Calculated properties

compound	case	method	theoretical minimum vertical band gap [eV]	observed
B1 magnesium monoxide	-2.4% biaxial strain in the (001) plane, other dimensions held	HSE06@PBE	6.707	unstrained MgO (cubic, Fm-3m): band gap = 7.5 eV